{"compound": "GaNbC2", "space_group": "P63mc", "method": "GGA-PBEsol", "lowest optical-branch frequency at the BZ center (negative for an imaginary mode) [cm-1]": 81.09}